r2SCAN+rVV10 on r2SCAN geometries run on Ir (Fm-3m), cleavage through a sheet of Y on Ir sites in the (111) plane, 3.91 Y per nm² or 1 per 4 primitive cells of the plane, neutral cell, cut between atomic planes 2.22 Å apart (remark: not checked against measurements) finished: change in unrelaxed cleavage energy per Y atom with respect to the pristine crystal = -0.72 eV, maximum traction under rigid separation (estimated at the r2SCAN peak-traction opening) = 38.9 GPa, relative change in cohesive strength vs. the pure crystal (estimated at the r2SCAN peak-stress separation) = -13.7 %